Q: What does r2SCAN+rVV10 give for PtSTe on WSe2?
A: The binding energy between the layers is 16.0 meV/Å², the interlayer spacing is 3.70 Å and the interface dipole potential step is -0.0211 eV.

Q: What does r2SCAN+rVV10 give for an In2Se3-oct/MoSi₂N₄ heterobilayer?
A: The binding energy between the layers is 16.4 meV/Å², the interlayer spacing is 3.37 Å and the interface dipole potential step is 0.303 eV.

Task: estimate the r2SCAN+rVV10 result for a BiTeBr/HfSeS heterobilayer.
Answer: binding energy between the layers 10.9 meV/Å², interlayer spacing 3.39 Å and interface dipole potential step -0.0213 eV

Task: estimate the r2SCAN+rVV10 result for a WTeS/Mo₀.₂₅W₀.₇₅Se₂ heterobilayer.
Answer: binding energy between the layers 17.6 meV/Å², interlayer spacing 3.45 Å and interface dipole potential step 0.0461 eV

Task: estimate the r2SCAN+rVV10 result for BiITe on antimonene.
Answer: binding energy between the layers 12.0 meV/Å², interlayer spacing 3.68 Å and interface dipole potential step -0.0161 eV

Task: estimate the r2SCAN+rVV10 result for a Mo₀.₂₅W₀.₇₅Te₂/WSe₂ heterobilayer.
Answer: binding energy between the layers 17.4 meV/Å², interlayer spacing 3.72 Å and interface dipole potential step -0.0408 eV

Q: What does r2SCAN+rVV10 give for HfSSe on PtTe2 (remark: unreliable, as it has next to no gap)?
A: The binding energy between the layers is 14.4 meV/Å², the interlayer spacing is 3.58 Å and the interface dipole potential step is 0.262 eV.

Task: estimate the r2SCAN+rVV10 result for MoTeS on PtS2.
Answer: binding energy between the layers 16.2 meV/Å², interlayer spacing 3.32 Å and interface dipole potential step 0.0424 eV

Q: What does r2SCAN+rVV10 give for a Bi₂Te₂Se/GeH heterobilayer?
A: The binding energy between the layers is 8.76 meV/Å², the interlayer spacing is 2.82 Å and the interface dipole potential step is 0.000359 eV.

Q: What does r2SCAN+rVV10 give for a PtO₂/HfNBr heterobilayer?
A: The binding energy between the layers is 15.6 meV/Å², the interlayer spacing is 3.06 Å and the interface dipole potential step is 0.0776 eV.

Q: What does r2SCAN+rVV10 give for PtS2 on SiH?
A: The binding energy between the layers is 8.75 meV/Å², the interlayer spacing is 2.73 Å and the interface dipole potential step is 0.0358 eV.

Q: What does r2SCAN+rVV10 give for MoS2 on MoTe2?
A: The binding energy between the layers is 17.5 meV/Å², the interlayer spacing is 3.63 Å and the interface dipole potential step is 0.105 eV.

Q: What does r2SCAN+rVV10 give for PtSSe on phosphorene?
A: The binding energy between the layers is 17.8 meV/Å², the interlayer spacing is 3.43 Å and the interface dipole potential step is 0.0172 eV.

Task: estimate the r2SCAN+rVV10 result for a SnS₂/WSi₂N₄ heterobilayer.
Answer: binding energy between the layers 16.2 meV/Å², interlayer spacing 3.34 Å and interface dipole potential step 0.100 eV

Q: What does r2SCAN+rVV10 give for a HfS₂/ZrSe₂ heterobilayer?
A: The binding energy between the layers is 13.7 meV/Å², the interlayer spacing is 3.36 Å and the interface dipole potential step is -0.00119 eV.

Q: What does r2SCAN+rVV10 give for a MoTeSe/HfSSe heterobilayer?
A: The binding energy between the layers is 15.7 meV/Å², the interlayer spacing is 3.48 Å and the interface dipole potential step is -0.0334 eV.

Q: What does r2SCAN+rVV10 give for a HfS₃/MoTeSe heterobilayer?
A: The binding energy between the layers is 17.5 meV/Å², the interlayer spacing is 3.43 Å and the interface dipole potential step is -0.0371 eV.

Q: What does r2SCAN+rVV10 give for a ZrSSe/phosphorene heterobilayer?
A: The binding energy between the layers is 16.7 meV/Å², the interlayer spacing is 3.42 Å and the interface dipole potential step is 0.0881 eV.

Task: estimate the r2SCAN+rVV10 result for a MoSeS/MoSTe heterobilayer.
Answer: binding energy between the layers 18.1 meV/Å², interlayer spacing 3.65 Å and interface dipole potential step 0.176 eV

Q: What does r2SCAN+rVV10 give for a MoO₃/CdI₂ heterobilayer (remark: unreliable, as it has next to no gap)?
A: The binding energy between the layers is 7.51 meV/Å², the interlayer spacing is 3.21 Å and the interface dipole potential step is 0.391 eV.

Q: What does r2SCAN+rVV10 give for a MoSe₂/HfSeS heterobilayer?
A: The binding energy between the layers is 15.4 meV/Å², the interlayer spacing is 3.43 Å and the interface dipole potential step is -0.0327 eV.

Q: What does r2SCAN+rVV10 give for a HfSSe/PtSeTe heterobilayer (remark: unreliable, as it has next to no gap)?
A: The binding energy between the layers is 14.5 meV/Å², the interlayer spacing is 3.63 Å and the interface dipole potential step is 0.158 eV.

Q: What does r2SCAN+rVV10 give for a PtSe₂/MoSi₂N₄ heterobilayer?
A: The binding energy between the layers is 16.7 meV/Å², the interlayer spacing is 3.42 Å and the interface dipole potential step is 0.160 eV.

Task: estimate the r2SCAN+rVV10 result for a Mo₀.₇₅W₀.₂₅Se₂/MoSTe heterobilayer.
Answer: binding energy between the layers 18.0 meV/Å², interlayer spacing 3.74 Å and interface dipole potential step 0.128 eV